| crystal | symmetry | functional | result | measured |
|---|---|---|---|---|
| monoclinic Ca<sub>2</sub>LaBr<sub>6</sub> | P2<sub>1</sub>/m, no. 11 | HSE06 | calculated least direct gap 0.79 eV | - |
| rhombohedral Ba<sub>2</sub>Ac<sub>3</sub>As<sub>4</sub> | R-3m, no. 166 | r2SCAN | magnetic moment 0.00 μB per atom | - |
| Cs3Co2Fe2O8 | P1 | r²SCAN+U | largest atomic moment 3.56 μB; magnetisation 0.04 T; lead of parallel spins over the best other order -473 meV per magnetic atom | - |
| trigonal NaSrBiF<sub>6</sub> | P3, no. 143 | HSE06 | calculated band gap 6.59 eV | - |
| monoclinic BaCdSb | C2/m, no. 12 | r2SCAN | calculated band gap 0.57 eV | - |
| K2LiAlN2 | Ibam | HSE06 | calculated least direct gap 3.39 eV | - |
| hexagonal CaNi<sub>4</sub>B | P6/mmm, no. 191 | r2SCAN | shear modulus 66 GPa; Young's modulus 173 GPa | - |
| rhombohedral MnGeO<sub>3</sub> | R3c, no. 161 | r²SCAN+U | density 5.89 g/cm³; energy above competing phases 90 meV/atom | MnGeO3 (orthopyroxene (enstatite type), Pbca): density = 4.777 g/cm³ (X-ray lattice constants) |